Calculated properties

With rev-vdW-DF2//r2SCAN+rVV10, we obtain for the etch step (*Si)SiF3 + Br(g) → *Si• + SiBrF3(g) (Br• breaking the last Si-Si back bond; once the site has reacted with 2 F2) on Si(100)-(2×1):F with one F on each dimer atom (surface area of 1.18 nm² per cell) (remark: r2SCAN+rVV10 missed its lab check on barriers; a barrierless path may exist; its electronic state is in doubt; semilocal DFT tends to lower or remove radicals' barriers) an activation energy of the reverse reaction, measured from the adsorbed products of 2.16 eV and an overall barrier including desorption (largest rise from any state to a later one) of 0.39 eV.
With r2SCAN ΔSCF on r2SCAN+rVV10 geometries, we obtain for a surface O atom (bonded to 2 Hf, and to Ta of the adsorbate; 1.0 Å below the adsorbate-free surface's top heavy atom) beside the adsorbed product of the step O-H* + Ta(NtBu)(NEt2)3 → O-Ta(NtBu)(NEt2)2* + HNEt2 on OH-terminated amorphous HfO₂ (6.7 OH nm⁻²) (coverage 0.84 × 10¹⁴ cm⁻²) (remark: its lab check passed, but had no case like this; one small patch, and a learned potential made the glass; the product may have lower forms) an E_B(O 1s) (adsorbate-free surface E_vac = 0, calibrated to one experimental line) of 534.59 eV, an O 1s chemical shift referenced to the substrate's own O 1s line of 0.24 eV, an initial-state O 1s chemical shift referenced to the substrate signal of 0.14 eV and a screening component of the substrate-referenced oxygen 1s binding-energy shift of 0.10 eV.
With r2SCAN, we obtain for brittle cleavage parallel to the (001) crystallographic plane of BaTiO₃ (space group P4mm) (tetragonal perovskite structure, cut at a 1.97 Å interplanar spacing, O and Ba terminations on opposite sides) (remark: in r2SCAN the structure is unstable, or nearly so, even before it's strained) a surface broken bond density D_b of 25.4 per nm².
With rev-vdW-DF2//r2SCAN+rVV10, we obtain for the reaction O-H* + O-GeI3* → (O)2GeI2* + HI (later ligand exchange; following O-H* + GeI4 → O-GeI3* + HI; the grafted Ge is bonded to one O of the surface) on amorphous SiO₂ surface with an OH density of 4.1 nm⁻² (A = 1.45 nm² per surface cell) (remark: r2SCAN+rVV10 missed its lab check on barriers; one patch of a glass that a learned potential made) a forward activation energy of 1.45 eV and a reverse reaction barrier relative to the adsorbed product state of 0.67 eV.
With rev-vdW-DF2, we obtain for a layer of N atoms adsorbed on stepped Ir(211) (N areal density 9.6 atoms nm⁻²) (remark: this method missed its lab check on pure metals; metastable, as a structure with two adatoms bonded lies lower) an average binding energy per N with μ_N = E(NH₃, g) − (3/2) E(H₂, g), negative if exothermic of 1.03 eV.
Calculations on the gas-phase abstraction CuCl + GeH3 → Cu + GeH3Cl with PBE0-D3(BJ)//ωB97X-D3(BJ) (remark: the same calculation in ωB97M-V missed its lab check on activation energies) yield an enthalpy barrier at 298 K with respect to the free reactants on the doublet potential energy surface of -50.2 kJ mol⁻¹.
With r2SCAN+rVV10, we obtain for F- and NH-bearing amorphous Si₃N₄, restructured, with 5.2 HF/nm² adsorbed (surface area of 1.16 nm² per cell) (remark: a rebuilt layer, which a real surface needn't reach; from a provisional projection; one patch of a glass that a learned potential made) an initial mean ICOHP of the Si–N back bonds that survive modification, for surface Si that ends up lifted and bonded to 2 added F of -8.24 eV and an average ICOHP of the intact Si–N back bonds after modification for a lifted surface Si atom bonded to 2 added F of -9.09 eV.
Calculations on Cd single atom + V_Se(top) + V_Se(bottom), same column, in free-standing 1H-MoSe₂ monolayer (at the transition state for crossing the sheet) with r2SCAN+rVV10 yield a distance from the sheet's mid-plane of 0.00 Å, a q_Bader(Cd) of 0.04 e, a Hirshfeld magnetic moment of Cd of 0.04 μ_B, a total magnetisation of 0.0 μ_B, a distance of closest approach between Cd and Mo atoms of 2.61 Å and a deformation energy, E_def, of the 2D sheet of 3.79 eV.
Calculations on the dissociation of adsorbed SiBr₃CH₃ into adsorbed SiBr₃ and CH₃ on Si-terminated ZrSi₂(021) (lattice parameters c < a < b) with harmonic transition-state theory on RPBE//rev-vdW-DF2 (remark: only an estimate, as no saddle converged; further bonds break past the saddle; the reactant is unbound in this method, so this means little) yield a log10 of the forward rate constant in s⁻¹ at 200 °C of -5.7, a log10 of the forward rate constant in s⁻¹ at 300 °C of -2.5 and a log10 of the forward rate constant in s⁻¹ at 400 °C of -0.3.
Calculations on an O atom (neighbours Ga at 1.82 Å (which has 3 O), Zn at 1.93 Å (5 O), Ga at 2.00 Å (5 O); 3.63 Å from the defect) at an O vacancy holding one H (charge 0; as H on metal; the missing O was bonded to 3 Ga; nearest metals Ga at 1.8 Å, Ga at 1.9 Å, Ga at 2.5 Å, Ga at 3.0 Å and Zn at 3.0 Å) in amorphous ternary oxide containing gallium and zinc in a mole ratio of 5 to 1 with LAK on r2SCAN geometries (remark: not checked against measurements; a learned potential made the glass; this form is never the stable one in HSE06) yield a one-third of the trace of the ¹⁷O hyperfine tensor of -34.9 MHz, a ¹⁷O hyperfine principal value (smallest in magnitude) of -23.6 MHz, an oxygen-17 principal hyperfine parameter A of intermediate magnitude of -24.2 MHz and a largest-magnitude principal component of the oxygen-17 hyperfine interaction of -56.8 MHz.
Calculations on an O atom (bonded to 3 Ga; 3.76 Å from the defect) at an O vacancy (charge 0; the missing O was bonded to 4 Ga; nearest metals Ga at 1.9 Å, Ga at 1.9 Å, Ga at 2.4 Å, Ga at 2.8 Å and Ga at 3.1 Å) in amorphous ternary oxide containing indium and gallium in a mole ratio of 1 to 5 with r2SCAN (remark: such values missed their lab check; a learned potential made the glass; includes a lasting rearrangement of the glass) yield a ¹⁷O quadrupole coupling constant (C_Q) of 4.44 MHz and a η (EFG) of 0.58.
With ωB97M-V//r2SCAN+rVV10, we obtain for the reaction O-Ti(NMe2)3* + H2O → O-Ti(NMe2)2(OH)* + HNMe2 (co-reactant's ligand exchange; following O-H* + Ti(NMe2)4 → O-Ti(NMe2)3* + HNMe2; the grafted Ti is bonded to one O and one OH of the surface) on hydroxylated hexagonal La₂O₃(0001) at a coverage of 10.0 OH per nm² (A = 1.20 nm² per surface cell) (remark: not checked against measurements) an E_ads of the unreacted molecule (negative = bound) of -0.68 eV, a reaction energy ΔE, separated reactants → separated products of -0.59 eV, a reaction energy at the most stable site found, from separated reactants to separated products of -0.71 eV, a reaction energy ΔE, separated reactants → adsorbed products (before desorption) of -0.81 eV and a desorption energy E_des (gaseous product) of 0.22 eV.
Calculations on the band of the antisymmetric deformation of CH3 bonded to Al (4 modes per cell) at the reacting site after the step O-H* + AlMe3 → O-AlMe2* + CH4 on amorphous InGaZnO4 with 6.9 OH per nm² (1.2 nm² cell) with PBEsol (remark: not checked against measurements; one small patch, and a learned potential made the glass; the product may have lower forms; rough, from few k-points) yield an infrared band strength per cell, summed over the two in-plane axes of 9.3 km/mol.
Calculations on SiH₂Cl₂(a) → SiHCl₂(a) + H(a) on Si-terminated CoSi₂(111) predosed to a coverage of 5.4 Co atoms/nm² (in-plane cell area 1.12 nm²) with RPBE//rev-vdW-DF2 yield an activation barrier for the back reaction starting from separately adsorbed products of 0.05 eV and a transition-state energy referenced to the vapor-phase reactant of -1.39 eV.
Calculations on a Ga atom (bonded to 5 O; to 6 O without the defect; 2.17 Å from the defect) at an O vacancy holding one H (charge +1; as H on metal; the missing O was bonded to 3 In and 1 Ga; nearest metals In at 2.1 Å, Ga at 2.2 Å, In at 2.2 Å, In at 2.5 Å and In at 3.4 Å) in amorphous ternary oxide containing indium and gallium in a mole ratio of 3 to 1 with LAK on r2SCAN geometries (remark: such values missed their lab check; a learned potential made the glass) yield a ⁷¹Ga QCC (C_Q) of -16.6 MHz.
With r2SCAN on HSE06 geometries, we obtain for the fluorine–scandium complex (F_{O}–Sc_{Zr}) in monoclinic ZrO₂ (space group P2₁/c) (S = 1/2 center of charge +1 and roughly C1 symmetry, on the O site coordinated by 3 Zr at 2.09 Å on average) a spin population summed over all F atoms of 0.01 electrons, a spin population summed over all O atoms of 1.05 electrons, a spin population summed over all Sc atoms of -0.01 electrons and a spin population summed over all Zr atoms of -0.04 electrons.